| formula | system | method | remark | soft-mode frequency (E ∥ a) [cm^-1] | soft-mode frequency (E ∥ b) [cm^-1] | frequency of the c-polarised soft phonon [cm^-1] | fractional soft-mode contribution to ε_ion along a | ratio of the soft-mode dielectric strength to the ionic permittivity along b | soft-mode fraction of the ionic dielectric constant along c |
|---|---|---|---|---|---|---|---|---|---|
| TiO2 (structure type: anatase) | (100) film at +0.5% biaxial strain, space group Imma, the ideal anatase cell's axes | GGA-PBEsol | the same calculation in r2SCAN+rVV10 missed its lab check; r2SCAN+rVV10 missed a lab check of how strain shifts anatase's soft mode | 235 | 214 | 322 | 0.80 | 0.86 | 1 |
| perovskite BaZrO3 with 1 Ca for Ba in 8 formula units | stress-free, space group Pm, pseudocubic axes a ≤ b ≤ c | r2SCAN+rVV10 | this method missed its lab check; the cell is polar, so this may be a frozen ferroelectric's response | 121 | 125 | 213 | 0.29 | 0.14 | 0.42 |
| perovskite KTaO3 | (001) film at -1% biaxial strain, space group P4mm, pseudocubic axes a ≤ b | GGA-PBEsol | the same calculation in r2SCAN+rVV10 missed its lab check; functionals disagree on how polar it is; the cell is polar, so this may be a frozen ferroelectric's response; r2SCAN+rVV10 missed a lab check of how strain shifts anatase's soft mode; the soft mode is very sensitive to the pseudopotentials | 137 | 137 | 132 | 0.80 | 0.80 | 0.85 |
| TiO2 in the rutile structure with Hf occupying 1 of the Ti sites in 8 formula units | stress-free, space group C2/m, the ideal rutile cell's axes a ≤ b | GGA-PBEsol | the same calculation in r2SCAN+rVV10 missed its lab check; undoped rutile TiO2 comes out much too soft | 43 | 43 | 68 | 0.20 | 0.20 | 0.63 |
| perovskite SrTiO3 | (001) film at -0.5% biaxial strain, space group I4/mcm, pseudocubic axes a ≤ b | LDA | the same calculation in r2SCAN+rVV10 missed its lab check; functionals disagree on whether it's polar; r2SCAN+rVV10 missed a lab check of how strain shifts anatase's soft mode; omits the quantum motion that keeps real SrTiO3 non-polar | 78 | 78 | 54 | 0.98 | 0.98 | 1 |
| rutile-based superlattice of TiO2 and GeO2 layered parallel to the (110) plane | 1 and 1 cation planes in turn, stress-free, space group Pmmm, the ideal rutile cell's axes a ≤ b | LDA | the same calculation in r2SCAN+rVV10 missed its lab check; functionals disagree on whether it's polar; undoped rutile TiO2 comes out much too soft | 100 | 100 | 25 | 0.16 | 0.16 | 0.96 |
| perovskite CaTiO3:Al,F (1 Al_Ti + 1 F_O per 8 f.u.) | zero-stress geometry in P1, lowest-energy atomic arrangement found, axes chosen so that apc ≤ bpc ≤ cpc | r2SCAN+rVV10 | this method missed its lab check; the cell is polar, so this may be a frozen ferroelectric's response | 98 | 81 | 87 | 0.22 | 0.44 | 0.56 |
| Zr-doped anatase TiO2 (6 Zr replacing Ti per 8 f.u.) | one quasirandom arrangement, vanishing stress tensor, sp. gr. P-1, ideal anatase crystal axes labeled so that a ≤ b | LDA | the same calculation in r2SCAN+rVV10 missed its lab check | 255 | 149 | 329 | 0.45 | 0.13 | 0.28 |
| perovskite SrTiO3:La,Al (1 La_Sr + 1 Al_Ti per 4 f.u.) | lowest arrangement found, (111) film at -2% biaxial strain, space group P1, pseudocubic axes a ≤ b ≤ c | LDA | the same calculation in r2SCAN+rVV10 missed its lab check; for one orientation of the dopants; the cell is polar, so this may be a frozen ferroelectric's response; r2SCAN+rVV10 missed a lab check of how strain shifts anatase's soft mode; omits the quantum motion that keeps real SrTiO3 non-polar | 181 | 146 | 192 | 0.37 | 0.48 | 0.46 |
| rutile TiO2 with 4 interstitial H and 1 Ti vacancy in 16 formula units | most stable ordering identified (Cm), optimized at zero stress, undistorted rutile axes labeled so that a ≤ b | GGA-PBEsol | the same calculation in r2SCAN+rVV10 missed its lab check; functionals disagree on whether it's polar; the cell is polar, so this may be a frozen ferroelectric's response; undoped rutile TiO2 comes out much too soft | 61 | 61 | 34 | 0.11 | 0.11 | 0.82 |
| (Dy, F) co-doped rutile TiO2 with 1 Dy replacing Ti and 1 F replacing O in 8 formula units | most stable ordering identified (Cm), optimized at zero stress, undistorted rutile axes labeled so that a ≤ b | LDA | the same calculation in r2SCAN+rVV10 missed its lab check; the cell is polar, so this may be a frozen ferroelectric's response; its symmetry isn't settled; undoped rutile TiO2 comes out much too soft | 8 | 8 | 117 | 0.60 | 0.60 | 0.18 |
| Al-doped, O-deficient anatase TiO2 (4 Al_Ti + 2 V_O in 12 f.u.) | single SQS, zero stress, space group P1, ideal anatase axes with a ≤ b | r2SCAN+rVV10 | this method missed its lab check | 637 | 379 | 419 | 0.06 | 0.13 | 0.13 |
| rutile TiO2 with 2 Al for Ti and 1 O vacancy in 8 formula units | lowest arrangement found, (110) film strained 50% of the way to the lattice of RuO2, space group Cm, the ideal rutile cell's axes a ≤ b | GGA-PBEsol | the same calculation in r2SCAN+rVV10 missed its lab check; the cell is polar, so this may be a frozen ferroelectric's response; r2SCAN+rVV10 missed a lab check of how strain shifts anatase's soft mode; undoped rutile TiO2 comes out much too soft | 261 | 261 | 118 | 0.21 | 0.21 | 0.72 |
| perovskite SrTiO3 with 6 Ti replaced by Sn in a supercell of 8 formula units | one SQS supercell relaxed to zero stress, P21 symmetry, pseudocubic a ≤ b ≤ c | LDA | the same calculation in r2SCAN+rVV10 missed its lab check; omits the quantum motion that keeps real SrTiO3 non-polar | 116 | 149 | 239 | 0.13 | 0.14 | 0.15 |
| TiO2 in the rutile structure with Zr occupying 1 of the Ti sites in 8 formula units | (001) film biaxially strained by +2%, C2 structure, indexed on the parent rutile cell with a ≤ b | r2SCAN+rVV10 | this method missed its lab check; functionals disagree on how polar it is; the cell is polar, so this may be a frozen ferroelectric's response; r2SCAN+rVV10 missed a lab check of how strain shifts anatase's soft mode; undoped rutile TiO2 comes out much too soft | 20 | 20 | 92 | 0.76 | 0.76 | 0.44 |
| perovskite BaTiO3 with 1 Mg for Ba in 8 formula units | stress-free, space group P4mm, pseudocubic axes a ≤ b ≤ c | r2SCAN+rVV10 | this method missed its lab check; the cell is polar, so this may be a frozen ferroelectric's response | 86 | 86 | 162 | 0.40 | 0.40 | 0.22 |
| rock-salt MgO | (111) film at +1% biaxial strain, space group R-3m, pseudocubic axes a ≤ b ≤ c | LDA | the same calculation in r2SCAN+rVV10 missed its lab check; r2SCAN+rVV10 missed a lab check of how strain shifts anatase's soft mode | 397 | 397 | 397 | 0.33 | 0.33 | 0.33 |
| zinc-doped TiO2 anatase with interstitial hydrogen (1 Zn in place of Ti and 2 H_int in 8 formula units) | lowest-energy configuration found, zero stress, space group P1, axes of the ideal anatase cell with a ≤ b | GGA-PBEsol | the same calculation in r2SCAN+rVV10 missed its lab check | 92 | 99 | 283 | 0.39 | 0.33 | 0.41 |
| anatase TiO2 with 3 Sc for Ti and 1 interstitial Sc in 16 formula units | lowest arrangement found, stress-free, space group P1, the ideal anatase cell's axes a ≤ b | r2SCAN+rVV10 | this method missed its lab check; the cell is polar, so this may be a frozen ferroelectric's response | 65 | 122 | 331 | 0.21 | 0.21 | 0.11 |
| perovskite SrZrO3 | (111) film at 0% biaxial strain, space group Pnma, pseudocubic axes a ≤ b ≤ c | r2SCAN+rVV10 | this method missed its lab check; r2SCAN+rVV10 missed a lab check of how strain shifts anatase's soft mode | 117 | 145 | 145 | 0.26 | 0.16 | 0.16 |
| SrHfO3 perovskite | Pnma, stress-free, axes apc ≤ bpc ≤ cpc | r2SCAN+rVV10 | this method missed its lab check | 132 | 135 | 135 | 0.24 | 0.12 | 0.12 |
| anatase TiO2 supercell of 8 formula units with 4 O replaced by F and 1 Ti vacancy | lowest-energy configuration found, zero stress, space group P2, axes of the ideal anatase cell with a ≤ b | LDA | the same calculation in r2SCAN+rVV10 missed its lab check | 81 | 81 | 368 | 0.09 | 0.09 | 0.38 |
| Hf-site co-substituted SrHfO3 perovskite (1 Mg + 2 Nb, 8-f.u. cell) | most favorable arrangement found, cell and ions relaxed, space group P-1, referred to pseudo-cubic axes a ≤ b ≤ c | GGA-PBEsol | the same calculation in r2SCAN+rVV10 missed its lab check | 88 | 80 | 153 | 0.11 | 0.11 | 0.26 |
| rutile TiO2 with 2 Al_Ti and 1 V_O per 8-f.u. cell | lowest-energy config. found, (101) film, ε_biaxial = -1%, SG P1, ideal rutile a, b, c axes | LDA | the same calculation in r2SCAN+rVV10 missed its lab check; r2SCAN+rVV10 missed a lab check of how strain shifts anatase's soft mode; undoped rutile TiO2 comes out much too soft | 119 | 119 | 155 | 0.10 | 0.11 | 0.53 |